Simulation summary

Task: estimate the DD-RSH-CAM result for Si on Zn's site in MgZnO2 in Pmc21 (an ordered alloy) (remark: this charge state isn't settled).
Answer: distance from the Si atom to its nearest neighbour, O (charge +2) 1.65 Å and displacement of the Si atom from the lattice site (charge +2) 0.02 Å